DFT results

We ran PET-OMat-S (machine-learned potential) on B$_{5}$N$_{2}$As$_{3}$ (Imm2) (under 12 GPa) and found that its mean atomic volume is 9.8 A^3/atom.
When CdZnTe$_{2}$ (R3m) is calculated with HSE06@PBE, the calculated min. direct gap is 1.361 eV.